DFT results

Q: What does DFT-PBEsol give for alpha-quartz silicon dioxide (+2.4% [0001] uniaxial strain, lateral dimensions fixed)?
A: The lowest optical-branch frequency at the BZ center (negative for an imaginary mode) is 111.7 cm⁻¹ and the average high-frequency dielectric constant is 2.450.
In experiments on unstrained SiO2 (α-quartz, P3121), the electronic permittivity is 2.4.